DFT results

At the RPBE//rev-vdW-DF2 level, the elementary step CH$_3$C* + O* → CH$_2$C* + OH* on Ru(10$\bar{1}$5) (remark: not checked against measurements) shows a reaction energy with each species adsorbed separately of 0.03 eV.

According to rev-vdW-DF2, CH$_4$* dissociation to CH$_3$* + H* at the (111) surface of molybdenum (remark: not checked against measurements) has a reaction energy with each species adsorbed separately of -0.36 eV.